r²SCAN+rVV10 gives a freestanding Hf$_{0.5}$Zr$_{0.5}$O$_{2}$ membrane with (110) faces and 2 cation layers, derived from the tetragonal P42/nmc polymorph (Miller indices referred to a 3.6 × 3.6 × 5.2 Å cell, alternating Hf and Zr planes, 2 H$_{2}$O adsorbed per 26 Å² cell on each surface) (remark: not checked against measurements) an average metal–oxygen bond distance for surface O bonded to 4 cations of 2.23 angstrom, an average q$_{Bader}$ of surface O bound to 4 cations of -1.32 e, a mean surface M–(μ_2-OH) distance of 2.21 angstrom and a mean QTAIM charge of surface OH with 2 nearest-neighbour cations of -0.69 e.